tetragonal lithium magnesium fluoride Li2MgF4 [P4_122, #91] by r²SCAN -> volume 10.0 Å³/atom
PrN [P63mc] by r²SCAN -> ΔEf -1.46 eV/atom; vs experiment: PrN (rock salt, Fm-3m): formation enthalpy -327 kJ/mol
tetragonal sodium tin selenide Na4SnSe4 [P-42_1c, #114] by r2SCAN+rVV10 -> ΔEf -1.08 eV/atom
orthorhombic potassium platinum phosphide K2PtP2 [Cmcm, #63], compare: mixture by PBE against the same mixture -> PBE energy relative to the mixture of competing phases 16 meV per atom
CaCl2-type platinum dioxide by HSE06 -> net magnetic moment μ 0.00 μ_B/atom
hexagonal LaHBr2 [P6_3/mmc, #194] by r2SCAN+rVV10 -> theoretical offset of the lowest direct gap above the band gap Eg in a free-standing single layer 0.09 eV, ionisation energy of a free-standing layer 7.50 eV, work function difference ΔΦ between the two faces of a free-standing layer 0.00 eV, theoretical band gap increase from bulk to freestanding monolayer 0.17 eV, net magnetic moment per unit area of a freestanding monolayer 0 μB per nm²
tetragonal Eu4BiSbO [I4mm, #107] by r2SCAN+rVV10 -> density 7.94 g/cm³, ΔE vs. competing phases 0 meV per atom, cohesive energy per atom 4.32 eV/atom, density of states at the Fermi level 0.08 per eV per atom
HfB12 [Fm-3m] by GGA-PBE -> volume 7.8 Å³/atom
Pm2O3 [C2/m], gap: HSE06, wavelength: 589, thickness: 500 by GGA-PBE (remark: 4f levels left out) -> theoretical Kane energy parameter of the lowest vertical band-to-band transition 0.02 eV
tetragonal lithium silver chromium oxide LiAgCrO4 [I-4, #82] by GGA-PBE -> theoretical minimum direct energy gap 1.76 eV
cubic Ca3GeN [Pm-3m, #221] by r²SCAN -> largest atomic magnetic moment 0.30 μB, saturation magnetization 0.06 T, abs(P(EF)) 44 %, ferromagnetic stabilization energy relative to the lowest competing magnetic order 2 meV per magnetic atom
rhombohedral CsTaF6 (cesium hexafluorotantalate) [R-3, #148] by HSE06 -> volume 20.1 Å³/atom
orthorhombic LiVO(PO4) (lithium vanadyl phosphate) [Cmme, #67] by r2SCAN+U -> mean Li extraction potential from full to zero Li content 3.72 V
monoclinic cesium bismuth telluride Cs5BiTe [Pm, #6] by GGA-PBE -> net magnetic moment μ 0.00 μ_B/atom
γ′-tetrairon nitride by GGA-PBE -> ΔEf -0.03 eV/atom; vs experiment: formation enthalpy -10.868 kJ/mol (298 K)
triclinic iron zirconium fluoride FeZrF6 [P-1, #2] by r2SCAN+U -> theoretical band gap 3.21 eV